Calculated properties

A15 Nb3Te(110) on a monoclinic Ta2O5(100) substrate; r²SCAN+rVV10 with HSE06 band edges (remark: this method failed a lab check: a barrier's change between two metals on one substrate); electron barrier 0.312 eV; hole barrier 4.37 eV
Y2InAs2 (P4/nmm); r2SCAN; net moment 0.00 μB/atom